First-principles data

Compound & Space group & Case & Functional & Density of states within about 0.2 eV of the Fermi energy [states/eV per atom] & Strain energy [meV/atom] & Average in-plane stress (tensile positive) [GPa] \\
\hline
PtNiAl3 & P3m1 & -0.5% biaxial strain in the (11-20) plane & PBEsol & 0.209 & 0.706 & -1.520 \\